First-principles data

r2SCAN meta-GGA run on tetragonal Ho5Ni2Sb [I4/mcm], partner: Ru(0001), face: (1 1 0) finished: work of adhesion at the interface with Ru(0001) calculated with the r2SCAN functional = 3.19 J m-2
r2SCAN meta-GGA run on orthorhombic ZrCoZn [Cmcm] finished: work of adhesion at the interface with Ru(0001) calculated with the r2SCAN functional = 3.89 J m-2, r2SCAN wetting ratio with Ru(0001) = 0.69
r2SCAN meta-GGA run on orthorhombic TiNb3C4 [Cmmm] finished: work of adhesion at the interface with Ru(0001) calculated with the r2SCAN functional = 2.88 J m-2
r2SCAN meta-GGA run on MAX-phase Ti2GeC finished: work of adhesion at the interface with Ru(0001) calculated with the r2SCAN functional = 5.00 J m-2, r2SCAN wetting ratio with Ru(0001) = 0.888
r2SCAN meta-GGA run on Ti2GaGe3 [C222], partner: Ru(0001), face: (0 1 0) finished: work of adhesion at the interface with Ru(0001) calculated with the r2SCAN functional = 3.88 J m-2
r2SCAN meta-GGA run on tetragonal Zr2Zn2Al [I4/mmm], partner: Ru(0001) finished: work of adhesion at the interface with Ru(0001) calculated with the r2SCAN functional = 2.92 J m-2, r2SCAN wetting ratio with Ru(0001) = 0.519, interfacial energy with Ru(0001) (r2SCAN) = 1.25 J m-2
r2SCAN meta-GGA run on Zr2IrZn [Fm-3m], partner: Ru(0001) finished: work of adhesion at the interface with Ru(0001) calculated with the r2SCAN functional = 3.61 J m-2, r2SCAN wetting ratio with Ru(0001) = 0.642
r2SCAN meta-GGA run on tetragonal Co4Rh4Si [I4/mmm], partner: Ru(0001), face: (3 0 1) finished: work of adhesion at the interface with Ru(0001) calculated with the r2SCAN functional = 4.35 J m-2